Calculated properties

Crystal  Space group  Case  Functional  Energy relative to the Pm ordering with 38% unlike pairs [meV atom⁻¹]
Ga3AlN4  Pm  Pm order with 42% unlike pairs  GFN1-xTB (tight binding)  -3.969
ordered Ga0.25Al0.75N  Cm  ordered variant in P3m1  r2SCAN  1.941